Calculations on wurtzite magnesium telluride (P6_3mc) ([11-20]–[0001] shear strain: +1.5%) with PET-OMat-S (machine-learned potential) yield a mean phonon thermal conductivity κph at a temperature of 300 K of 11.26 W/mK, an in-plane (⊥ c) lattice thermal conductivity at 300 K of 10.76 W/mK, a c-axis lattice thermal conductivity at 300 K of 12.25 W/mK and a directionally averaged lattice thermal conductivity at 300 K without isotope scattering of 11.70 W/mK.